First-principles data

NiCu3 [Pmmm] by DFT-r2SCAN => computed bandgap 0.0 eV [experiment: Cu0.75Ni0.25 (alloy, Fm-3m): band gap 0 eV (metallic, no gap)]